{"compound": "corundum-type Co4Nb2O9", "method": "PBE+U", "remark": "in its own antiferromagnetic order", "total magnetic moment per atom [Bohr magnetons per atom]": 0.00}